First-principles data

According to r²SCAN+rVV10, SiH2Cl2 on free-standing single-layer h-BN (non-dissociative adsorption, θ = 0.74 nm⁻²) has a shortest nonbonded Cl···B distance between adsorbate Cl and surface B of 3.52 Å, a largest change in silicon-chlorine bond length on adsorption of 0.003 Å and a largest change in silicon-hydrogen bond length on adsorption of 0.001 Å.